Simulation summary

Compound, Space group, System, Theory, Remark, Result, measured
SrHg, "Pm-3m, #221", "In at the Hg position, 1 in 16", r²SCAN, -, unit-cell parameter a 3.973 Å; avg. dopant–NN distance (8 neighbors) 3.472 Å; change in average atomic volume 0.538 %, -
Bi2SSeTe, -, two-dimensional crystal, r²SCAN, doubtful, ionization energy 6.1 eV, -
ordered CaHf0.25Zr0.75S3, "Pm, #6", -, PBEsol, -, effective mass of electrons 0.51 m0, -
BiSbTe3, -, "Si at the Sb position in a sheet, under +0.8% of biaxial strain in its plane, 25% Si", LDA, "doubtful: the moment doesn't fit the electron count, so bands are partly filled on this k-mesh", total spin magnetic moment of the cell 0.767 μ_B; largest single-site spin moment (m_max) 0.118 μ_B, -
ordered As2Se1.5S1.5, -, two-dimensional crystal, r²SCAN, doubtful: it includes the strain energy of another functional's geometry, alloy formation energy referenced to the corresponding As2Se3 and As2S3 sheets 1.806 meV per atom, -
TiTaSi4, "C2, #5", "Al at the Si position (site 1 of 4), 1 in 20", SevenNet-l3i5 (machine-learned potential), -, energy of substitution 0.0 eV, -
Mg6S2Se3Te, Pm, -, r²SCAN, -, formation energy -1.4 eV atom⁻¹, -
HfTi3O8, Amm2, -, PBE+U, -, hole effective mass (harmonic mean over directions) 1.544 m0, -
SnGe2S2Te, "P3m1, #156", -, PBE, -, unit-cell parameter a 4.048 Å; unit cell dimension c 10.57 Å; crystallographic density Dx 5.043 g/cm³; average nearest-neighbor distance 2.722 Å; average bond length from S to its 3 closest atoms 2.674 Å, -
AlGa2Nb3N8, Pm, -, r²SCAN, doubtful: it includes the strain energy of another functional's geometry, mixing enthalpy with respect to Pm Ga3Nb3N8 and Pm Al3Nb3N8 -2.417 meV per atom, -
Ta2Nb2C3 (11-20) surface, "R3m, #160", 6.2 Å film, PET-OMAD-S (machine-learned potential), -, surface formation energy 3.4 J/m², -
ordered In0.5Al0.5P0.5As0.5, "R3m, #160", "neutral native As interstitial, under -1.5% of biaxial strain in the (0001) plane (on the ordered crystal's own axes), 28-atom cell", PBEsol, -, maximum host-atom displacement Δr_max 1.157 Å, -
MgGa2GeN4, Pmm2, "neutral Mg-on-Ge antisite, 32-atom cell", PBEsol, -, average outward displacement of the defect's nearest neighbors 0.139 Å; maximum host-atom displacement Δr_max 0.168 Å, -
ordered Mg0.5Zn0.5O (110) surface, "P4/mmm, #123", 6.3 Å film, HSE06@PBE, -, conduction band minimum below the vacuum level 2.7 eV, -
double perovskite LiLa2TaO6 (010) surface, -, 8.6 Å film, vdW-DF-cx, -, ionization energy 5.4 eV, -
TaSiC2, P3m1, -, PBE, -, unit-cell parameter a 3.220 Å; unit cell dimension c 5.556 Å; crystallographic density Dx 7.757 g/cm³; average nearest-neighbor distance 1.970 Å; min. internuclear distance 1.937 Å, -
PdNi, "P-6m2, #187", -, MACE-MPA-0 (machine-learned potential), -, elastic constant C44 56.58 GPa; Poisson's ratio (Voigt–Reuss–Hill average) 0.329; polycrystalline longitudinal elastic wave velocity vl 4.988 km/s; polycrystalline transverse sound velocity 2.518 km/s; Debye temperature from elastic wave velocities 354.2 K, -
ordered In0.6Ga0.4As (100) surface, "Imm2, #44", 8.4 Å film, WC, -, ionization energy 4.9 eV, -
Sc2AlN3 (100) surface, "Cmc21, #36", 16.0 Å film, PBE, -, ionization energy 2.3 eV, -
ordered GaSe0.875S0.125, "P3m1, #156", "neutral Se monovacancy (site 2 of 7), 48-atom cell, from the pure elements", PBE+D3(BJ), -, formation energy E_f 2.8 eV, -
Fe2CoNi (110) surface, "P4/mmm, #123", 8.1 Å film, PBEsol, -, average nearest-neighbor distance 2.375 Å; film thickness (nucleus to nucleus) 6.282 Å; min. internuclear distance 2.352 Å, -
WS2, "P63/mmc, #194", -, r²SCAN, doubtful: it includes the strain energy of another functional's geometry, formation energy -0.9 eV atom⁻¹, "formation enthalpy = -259.4 kJ/mol, or -0.8962 eV/atom (C7, 298.15 K)"
ordered In4Se0.5S2.5, "P2/m, #10", -, SevenNet-0 (machine-learned potential), doubtful: it relaxed to a cell whose proportions differ from the given one's by over 8%, bulk modulus K 24 GPa, -
CdZnSn2O6, R3, "neutral Zn-on-Cd antisite, 40-atom cell", PBEsol, -, average outward displacement of the defect's nearest neighbors -0.099 Å; maximum host-atom displacement Δr_max 0.152 Å, -
HfSn2S5Se, "Cm, #8", "two-dimensional crystal, 1 layer", PET-OMAD-S+D3(BJ) (machine-learned potential), -, formation energy -0.8 eV atom⁻¹, -
NbAl3, -, "(100) film, about 8 Å thick, with Ga for the outermost Al", PBE, -, mean density of states in a window of roughly ±0.2 eV centred on EF 0.651 states/eV per atom, -
K2ReICl5, "I4mm, #107", -, PBE, doubtful, effective mass of electrons 1.60 m0, -
MnInV2O8, "C2/m, #12", -, LDA, doubtful: the cell and its end members may not have kept one structure, mixing enthalpy with respect to Cmcm MnVO4 and Cmcm InVO4 19.19 meV per atom, -
BaPtAs, "P213, #198", "neutral antisite As on the Pt sublattice, 24-atom cell, from the pure elements", PBE, doubtful: it includes the strain energy of another functional's geometry, formation energy E_f 1.5 eV, -
Tl3NS3, "R3m, #160", -, PBEsol, doubtful: it includes the strain energy of another functional's geometry, formation energy 0.1 eV atom⁻¹, -
IrPdSi2, "Pmn21, #31", -, r2SCAN+rVV10, -, mean density of states in a window of roughly ±0.2 eV centred on EF 0.155 states/eV per atom, -
Na4RuIrO6, "C2, #5", -, PBE, -, cell volume per atom 12 Å³ per atom, -